Calculations on monoclinic Se8TeO3 (C2, No. 5) with rev-vdW-DF2 yield a ΔE_f of -0.10 eV atom⁻¹. With PBEsol+SOC, we obtain for a substitutional molybdenum impurity in diamond cubic Si (substituted fraction x = 1/54) a net spin magnetization integrated over the cell of 1.985 μ_B, a largest local magnetic moment (spin contribution) of 1.412 μ_B and a maximum on-site orbital magnetic moment (absolute value) of 0.002 μ_B. Calculations on tetragonal Mg2Y3In (P4/mmm, No. 123) with r²SCAN yield a volume of 27.2 Å^3/atom. Calculations on monoclinic CsRb2Cr3Se6 (Cm, No. 8) with DFT-LDA yield a magnetization M of 0.75 μB per atom. With SevenNet-l3i5 (machine-learned potential), we obtain for V2PtSi2 (P4/mbm) a C44 of 88.37 GPa, a ν_VRH of 0.366, a longitudinal sound velocity v_l (polycrystalline) of 5.688 km/s, a transverse elastic wave velocity in the polycrystal of 2.617 km/s and a Debye temperature (elastic) of 366.8 K. With DFT-LDA, we obtain for a neutral missing arsenic atom (site 4 of 5) in monoclinic In2Al5P2As5 (Cm, No. 8) (calculated in a cell of 42 atoms) (remark: doubtful) a net spin magnetization integrated over the cell of 0.494 μ_B and a largest local magnetic moment (spin contribution) of 0.031 μ_B. With GGA-PBEsol, we obtain for a neutral At-on-Cd antisite in a sheet of CdAt2 (36-atom cell) a VBM depth below vacuum of 5.09 eV. Calculations on Al substituting for Co in Co2NiAg (I4/mmm) (1 in 18) with r²SCAN yield a ΔE_sub of -1.16 eV.